Calculated properties

monolayer GeS in the SnS structure (at +4% biaxial strain, relaxed from a polar start) was studied in GGA-PBEsol (remark: not checked against measurements), where its armchair-direction 2D stress (positive in tension) equals 1.52 N/m and its 2D stress σ along the zigzag direction (σ > 0 for tension) equals 2.57 N/m.